Task: estimate the r2SCAN result for HfMnAu$_4$ (#12).
Answer: minimum first-shell coordination distance d$_{min}$ of Mn 2.823 Å and largest Mn–ligand distance in the first coordination shell 2.943 Å